Computed values

Y6SnP2Te3 [C2/m]
functional: r²SCAN+rVV10
plasma frequency ω_p: 3.26 eV
square root of the mean-square Fermi velocity: 5.60 ×10⁵ m/s
ρλ: 27.4 ×10⁻¹⁶ Ω m²
smallest principal plasma frequency: 2.43 eV
ħω_p (max): 3.76 eV
resistivity–mean free path product along the best axis: 20.8 ×10⁻¹⁶ Ω m²